Computed values

Calculations on Pd2SrB2C [I4/mmm, tetragonal] with DFT-r2SCAN yield a calculated energy gap of 0.00 eV. Calculations on half-Heusler BiPdHo with DFT-r2SCAN yield a density of states at the Fermi level of 0.006 per eV per atom. With r²SCAN shifted to the HSE06 gap, we obtain for HgIr2O6 [C2/m] an index of refraction at 589 nm along a principal axis tilted 5° from a of 1.29, a refractive index along the b axis at 589 nm of 1.95 and an index of refraction at 589 nm almost perpendicular to the ab-plane of 1.67. With DFT-r2SCAN, we obtain for Ni2YbGe2 [I4/mmm, tetragonal] an average QTAIM atomic volume of Yb of 15.5 Å^3, an average QTAIM atomic volume of Ni of 13.8 Å^3 and an average QTAIM atomic volume of Ge of 18.2 Å^3. With DFT-HSE06, we obtain for MgBaS2 [P21/c, monoclinic] a calculated smallest valence-to-conduction band separation at the same k-point of 3.33 eV and a calculated band gap with SOC of 3.24 eV. Calculations on SeOCl2 [P21/c] with r²SCAN+rVV10 yield a ΔE(VB1–VB2) of 0.00 eV. Calculations on AlAgBa2 [P21/m, monoclinic] with DFT-r2SCAN yield a formation energy of -0.22 eV atom⁻¹. Calculations on FeTiY2Si2 [P-4m2, tetragonal] with DFT-r2SCAN yield a d ln μ/d ln V of the magnetic moment μ of 0.90 and a bulk modulus of 91.9 GPa. Calculations on molybdenum phosphide (MoP) [I41md, tetragonal] with DFT-r2SCAN yield an ε_1 at 633 nm of 13 and an absorptive part ε_2 of the complex permittivity for 633 nm light of 19. With DFT-HSE06, we obtain for Ru4AmBi3O14 [R-3m, rhombohedral] a calculated energy gap of 0.61 eV. Calculations on TaKS5 [P21/c, monoclinic] with DFT-r2SCAN yield a distance to the convex hull of 0.0 meV per atom, a cohesive energy per atom of 4.32 eV atom⁻¹, a density of 3.77 g cm⁻³ and a formation energy with SOC of -0.949 eV atom⁻¹. With DFT-r2SCAN, we obtain for Ga3MgY2 [Fmmm, orthorhombic] a volume per atom of 21.2 Å^3/atom. With DFT-HSE06, we obtain for Ca3UNp2N6 [C2/m] a calculated energy gap of 0.27 eV. With r²SCAN+U+rVV10, we obtain for NiCu2K3Br9 [C2/m, monoclinic] a magnetization M of 0.00 Bohr magnetons per atom. With DFT-r2SCAN, we obtain for CaNiIr2Al4 [R-3m] an absorption cross section per particle volume (C_abs/V) for a small sphere immersed in water, 400 to 700 nm of 24 μm²/μm³ and an absorption cross section per particle volume (C_abs/V) for a small sphere immersed in water, 700 to 1350 nm of 5.3 μm²/μm³. Calculations on ZnCaSrSi3 [Fmmm, orthorhombic] with DFT-r2SCAN yield an absorption cross section per particle volume (C_abs/V) for a small sphere immersed in water, 400 to 700 nm of 10 μm²/μm³ and an absorption cross section per particle volume (C_abs/V) for a small sphere immersed in water, 700 to 1350 nm of 11 μm²/μm³.